DFT-PBE run on GeSi3O8 (No. 81) finished: calculated widest band gap in the vicinity of the Fermi level = 5.233 eV, calculated occupied-unoccupied gap = 5.233 eV